Calculated properties

* ordered Si<sub>0.75</sub>Ge<sub>0.25</sub>C, free-standing 2D crystal: PBE (remark: doubtful: the cell and its end members may not have kept one structure) mixing enthalpy ΔH<sub>mix</sub> with respect to SiC and GeC in the same 2D structure 4.486 meV per atom
* SiGeC2, sheet: LDA (remark: doubtful: the cell and its end members may not have kept one structure) mixing enthalpy ΔH<sub>mix</sub> with respect to SiC and GeC in the same 2D structure -1.292 meV per atom